Simulation summary

Fe2 Nb1 Ti3 [#123] by DFT (PBEsol) → formation enthalpy -0.29 eV per atom
TaNb3S8 [Immm] by DFT (LDA) (remark: doubtful: it includes the strain energy of another functional's geometry) → formation enthalpy -1.03 eV per atom